First-principles data

S at the 70° (10 -6 -4 1)/(8 -6 -2 -9) asymmetric GB in hcp Ru, most stable arrangement found, 7.94 solute atoms per nm²; RPBE (remark: not checked against measurements; the solute changed the boundary's structure; a lower structure may exist); per-solute average segregation energy vs. the ground-state site in bulk Ru, negative if bound: -2.74 eV